Formula	Space group	Case	Functional	Cleaving energy [J/m^2]
monoclinic Bi5SbS3Te6	#8	two-dimensional (2D) nanosheet, 2 layers	PET-OMAD-S+D3(BJ) (machine-learned potential)	0.64
orthorhombic In2S3	#36	two-dimensional (2D) nanosheet, 2 layers	r²SCAN+D3(BJ)-ATM	0.26
monoclinic HfSn2PtSe8	#8	two-dimensional (2D) nanosheet, 1 layer	HSE06+D3	0.22
monoclinic Hf2Zr2SnS10	#12	two-dimensional (2D) nanosheet, 2 layers	rVV10	0.39
rhombohedral CdI2	#166	two-dimensional (2D) nanosheet, 3 layers	rVV10	0.29
monoclinic NbTi2Te6	#12	two-dimensional (2D) nanosheet, 2 layers	r²SCAN+D3(BJ)	0.41
monoclinic InSe2	#12	two-dimensional (2D) nanosheet, 1 layer	HSE06+D3	0.23
rhombohedral ordered In0.5Ga0.5S0.5Te0.5	#160	two-dimensional (2D) nanosheet, 3 layers	r²SCAN+D3(BJ)-ATM+SOC	0.27
W2SnS4Se2	Cm	sheet, 2 layers	r²SCAN+D3(BJ)	0.42
trigonal ordered In0.5Ga0.5Se0.5Te0.5	#156	two-dimensional (2D) nanosheet, 3 layers	rVV10	0.38
tetragonal NpOI	#129	two-dimensional (2D) nanosheet, 1 layer	rVV10	0.35
rhombohedral Sb2SSe2	#160	two-dimensional (2D) nanosheet, 2 layers	rVV10	0.44
trigonal NbCoTe2	#156	two-dimensional (2D) nanosheet, 2 layers	PET-OMat-S+D3(BJ) (machine-learned potential)	0.61
tetragonal BiOCl	#129	two-dimensional (2D) nanosheet, 2 layers	r²SCAN+D3(BJ)	0.44
orthorhombic TiS5	#63	two-dimensional (2D) nanosheet, 3 layers	HSE06+D3(BJ)	0.54
Sn3CuO4	Amm2	sheet, 1 layer	LDA	0.42
YSI	Pmmn	sheet, 2 layers	r²SCAN+D3(BJ)	0.19
rhombohedral Hf2VS6	#148	two-dimensional (2D) nanosheet, 1 layer	r²SCAN+D3(BJ)	0.37
HfSnPtSe6	Cm	sheet, 2 layers	r²SCAN+D3(BJ)-ATM	0.28
GeSSe	Pmm2	sheet, 1 layer	optB88-vdW	0.37
monoclinic ordered BiSbS0.5Te2.5	#8	two-dimensional (2D) nanosheet, 2 layers	LDA	0.27
monoclinic Ge2SnF8	#12	two-dimensional (2D) nanosheet, 2 layers	r²SCAN+rVV10	0.24
trigonal PtSSe	#164	two-dimensional (2D) nanosheet, 1 layer	optB88-vdW	0.47
monoclinic ordered W0.5Mo0.5S0.5Se1.5	#10	two-dimensional (2D) nanosheet, 2 layers	MACE-MPA-0+D3(BJ) (machine-learned potential)	0.51